DFT results

Compound; Space group; Theory; Result
tetragonal Sr5Zn4Al intermetallic; #123; r2SCAN; "minimum Sr–Zn interatomic distance 3.35 angstrom; minimum Sr–Al interatomic distance 3.42 angstrom"
monoclinic CoCaP4O12; #15; r2SCAN+U; "minimum P–O interatomic distance 1.47 angstrom; minimum Co–O interatomic distance 2.06 angstrom; minimum Ca–O interatomic distance 2.24 angstrom"
La3NiPd2Sn3; P-62m; r2SCAN; "minimum Ni–Sn interatomic distance 2.75 angstrom; minimum Pd–Sn interatomic distance 3.00 angstrom; minimum La–Pd interatomic distance 3.10 angstrom"
rhombohedral Mg2Co3Sn intermetallic; #166; r2SCAN; "smallest cobalt–cobalt separation d_min 2.51 angstrom; minimum Co–Sn interatomic distance 2.58 angstrom; minimum Mg–Co interatomic distance 2.90 angstrom"
tetragonal Mg4In5Al intermetallic; #123; r2SCAN; "minimum In–Al interatomic distance 3.07 angstrom; minimum Mg–In interatomic distance 3.15 angstrom"
triclinic TiKHF6; #1; r2SCAN; "minimum H–F interatomic distance 1.05 angstrom; minimum Ti–F interatomic distance 1.77 angstrom; minimum K–F interatomic distance 2.65 angstrom"
orthorhombic scandium germanide Sc3Ge4; #63; r2SCAN; "smallest germanium–germanium separation d_min 2.54 angstrom; minimum Sc–Ge interatomic distance 2.72 angstrom"
tetragonal lanthanum aluminum germanide La5Al2Ge; #140; r2SCAN; "smallest aluminum–aluminum separation d_min 2.83 angstrom; smallest lanthanum–lanthanum separation d_min 3.11 angstrom; minimum La–Ge interatomic distance 3.25 angstrom"
YMg2Ni; Cmcm; r2SCAN; "minimum Mg–Ni interatomic distance 2.71 angstrom; minimum Y–Ni interatomic distance 2.86 angstrom"
YMg2ZnSn2; Pmc21; r2SCAN; "minimum Zn–Sn interatomic distance 2.75 angstrom; minimum Mg–Sn interatomic distance 2.85 angstrom; minimum Y–Sn interatomic distance 3.07 angstrom"
monoclinic Sc3SbTe2; #15; r2SCAN+rVV10; "minimum Sc–Sb interatomic distance 2.86 angstrom; minimum Sc–Te interatomic distance 2.93 angstrom"
tetragonal MgPt2Au intermetallic; #139; r2SCAN; "minimum Mg–Au interatomic distance 2.82 angstrom; smallest platinum–platinum separation d_min 2.82 angstrom"
langbeinite-type Be3Ca2Cs2F12; -; r2SCAN; "minimum Be–F interatomic distance 1.54 angstrom; minimum Ca–F interatomic distance 2.23 angstrom; minimum Cs–F interatomic distance 3.10 angstrom"
orthorhombic scandium ruthenium antimonide Sc5Ru6Sb; #71; r2SCAN; "minimum Sc–Ru interatomic distance 2.72 angstrom; minimum Ru–Sb interatomic distance 2.74 angstrom"
monoclinic ytterbium vanadium oxide YbV2O6; #12; r2SCAN+U; "minimum V–O interatomic distance 1.70 angstrom; minimum Yb–O interatomic distance 2.25 angstrom"
orthorhombic C9H7NS; #19; r2SCAN+rVV10; "minimum C–H interatomic distance 1.08 angstrom; minimum C–N interatomic distance 1.33 angstrom; smallest carbon–carbon separation d_min 1.37 angstrom; minimum C–S interatomic distance 1.71 angstrom"